Computed values

| Crystal | Symmetry | Case | experimental value | Theory | Remark | Result |
|---|---|---|---|---|---|---|
| TaNiPdAu | F222 | - | - | r2SCAN | - | atomic volume 14.8 A^3/atom |
| WCr | P4/nmm | (001) facet, 6.0 Å slab | - | r2SCAN | - | density of electronic states g(E) within roughly 0.2 eV on either side of the Fermi level 1.139 states/eV per atom |
| NaAgTa2N4 | I-4 | - | - | HSE06 | doubtful: it includes the strain energy of another functional's geometry | excess enthalpy over a mechanical mixture of I-42d NaTaN2 and I-42d AgTaN2 -1.203 meV/atom |
| RbLiCdTe2 | I-4m2 | - | - | r2SCAN | - | K_0 20 GPa |
| CaIrO4 | P21/c | platinum substitutional on iridium (PtIr), 1 in every 4 substituted | - | r2SCAN+D3(BJ)-ATM | - | density of electronic states g(E) within roughly 0.4 eV on either side of the Fermi level 0.430 states/eV per atom; degree of spin polarisation around E_F 44.88 %; net spin magnetisation per cell 3.001 μB; largest atomic spin magnetic moment 0.955 μB |
| Se4TeO | C2 | - | - | M06-2X | - | calculated E_gap 3.61 eV |
| Ba3Pd7Ag2 | C2/m | indium substitutional on silver (InAg), 1 in every 6 substituted | - | PBEsol | - | substitution energy E_sub -0.74 eV |
| Chevrel-type Mo6CdS8 | - | selenium substitutional on sulfur (SeS) (next to 1 Cd and 3 Mo), 1 in every 16 substituted | - | HSE06 | - | density of electronic states g(E) within roughly 0.4 eV on either side of the Fermi level 0.405 states/eV per atom |
| Ta11Ru | Immm | - | - | r2SCAN | - | atomic volume 17.6 A^3/atom |
| TiTa2Ru6Al3 | P-3m1 | - | - | r2SCAN+SOC | - | density of electronic states g(E) within roughly 0.4 eV on either side of the Fermi level 0.496 states/eV per atom |
| CdHgZnS3 | P21 | - | - | BEEF-vdW | - | reciprocal of the direction-averaged inverse hole effective mass 0.296 m₀ |
| LaFeAl2O6 | R3 | neutral iron on the aluminum site (FeAl) (site 2 of 2), 40-atom cell, chemical potentials of the pure elements | - | optB88-vdW | not the ground state; doubtful: it includes the strain energy of another functional's geometry | formation enthalpy 5.28 eV |
| ordered Ta0.25Nb0.75Cr2 | P-4m2 | - | - | r2SCAN | - | density of electronic states g(E) within roughly 0.4 eV on either side of the Fermi level 1.013 states/eV per atom; excess enthalpy over a mechanical mixture of Fd-3m TaCr2 and Fd-3m NbCr2 -0.253 meV/atom |
| Ti2Co3Al | Cmmm | (100) facet, 6.2 Å slab | - | r2SCAN | doubtful | γ_surf 2.42 J/m² |
| AlVO3 | C2/m | - | - | SevenNet-0 (machine-learned potential) | - | Voigt–Reuss–Hill shear modulus 30.16 GPa; Young's modulus E in the Hill approximation 85.23 GPa; highest phonon frequency at q = 0 for the cell used in the calculation 675.3 cm-1; Poisson's ratio (Hill) 0.413; isotropic aggregate V_P 6.991 km/s; v_t (polycrystal) 2.691 km/s |
| IrRhZnSi | F-43m | (110) facet, 4.2 Å slab | - | PBEsol | - | work function Φ 5.02 eV |
| Y2Sc3InN6 | Pmm2 | neutral scandium-site vacancy (VSc) (site 1 of 3), 24-atom supercell | - | PBEsol | doubtful | net spin magnetisation per cell 0.140 μB; largest atomic spin magnetic moment 0.023 μB |
| CsCrTe2 | R3m | neutral tellurium-site vacancy (VTe) (site 1 of 2), 28-atom cell, chemical potentials of the pure elements | - | PBEsol | - | formation enthalpy 2.37 eV |
| Y2SbTe | P4/mmm | (110) facet, 12.2 Å slab | - | r2SCAN+SOC | doubtful | density of electronic states g(E) within roughly 0.2 eV on either side of the Fermi level 0.331 states/eV per atom |
| In3BN4 | P63mc | carbon substitutional on nitrogen (CN) (site 1 of 2), 1 in every 16 substituted | - | r2SCAN | - | cell length a 6.590 Å; cell length c 5.381 Å; average distance from the dopant site to its nearest neighbor 1.684 Å; relative change in volume per atom 0.583 % |
| SrPd4Si4 | I4/m | (100) surface, 8.3 Å film | - | HSE06 | - | work function Φ 4.21 eV |
| Au6AgIn2 | P42/mnm | (100) facet, 13.3 Å slab | - | PBEsol | - | calculated E_gap 0.00 eV |
| SrAuAg | P-6m2 | - | - | MACE-MPA-0 (machine-learned potential) | without LO-TO splitting | highest phonon wavenumber at q = 0 (without LO–TO splitting) 130 cm-1 |
| sudovikovite (PtSe2) | - | iridium substitutional on platinum (IrPt), 1 in every 18 substituted | - | vdW-DF-cx | doubtful: it includes the strain energy of another functional's geometry | substitution energy E_sub -0.18 eV |
| ordered In0.5Al0.5N | Pna21 | (100) facet, 8.6 Å slab | In0.5Al0.5N (alloy, wurtzite, P63mc): optical gap = 2.56 eV (film, sputtered on sapphire, degenerate n-type 10^20-10^21 cm-3, Burstein-Moss shifted) | LDA | - | calculated E_gap 1.06 eV |
| AgInTeSe | I212121 | - | - | r2SCAN | - | Voigt–Reuss–Hill shear modulus 13.74 GPa; Young's modulus E in the Hill approximation 37.44 GPa; excess enthalpy over a mechanical mixture of I-42d AgInTe2 and I-42d AgInSe2 11.86 meV/atom; Poisson's ratio (Hill) 0.362; isotropic aggregate V_P 3.323 km/s; v_t (polycrystal) 1.545 km/s |
| SrCo2Sb2 | I4/mmm | (101) facet, 4.0 Å slab | - | HISS | doubtful | work function Φ 4.59 eV |
| TlSe-type In0.5Ga0.5Te | I4/mcm | manganese substitutional on indium (MnIn), 1 in every 8 substituted | - | LDA | doubtful: the moment doesn't fit the electron count, so bands are partly filled on this k-mesh | net spin magnetisation per cell 5.498 μB; largest atomic spin magnetic moment 5.050 μB |
| CuBSSe | I212121 | As substituting for S, 1 in 8 | - | HSE06 | - | calculated maximum gap around the Fermi energy 1.423 eV; calculated ε(lowest unoccupied) − ε(highest occupied) 0.848 eV; net spin magnetisation per cell 1 μB; largest atomic spin magnetic moment 0.188 μB |
| MgBeZn2O4 | I-42m | neutral zinc-site vacancy (VZn), 40-atom cell, chemical potentials of the pure elements | - | HSE06 | doubtful: it includes the strain energy of another functional's geometry | formation enthalpy 6.77 eV |
| Hf2ZrTaS8 | P2/m | niobium substitutional on hafnium (NbHf) (site 1 of 2), 1 in every 4 substituted | - | r2SCAN+D3(BJ)+SOC | - | substitution energy E_sub 2.21 eV |
| Ru4Rh3Ni | P-6m2 | - | - | PBEsol | without LO-TO splitting | highest phonon wavenumber at q = 0 (without LO–TO splitting) 277 cm-1 |